Simulation summary

Formula	Space group	Case	Method	Remark	Result
Cr	-	film with its surfaces parallel to the (111) planes, about 7 Å thick, with manganese in place of the outermost chromium	DFT (r2SCAN)	doubtful	total magnetic moment per atom 0.41 μB per atom
CaGe2Pd2	I4/mmm	-	DFT-PBEsol	-	volume per atom 18.4 Å^3/atom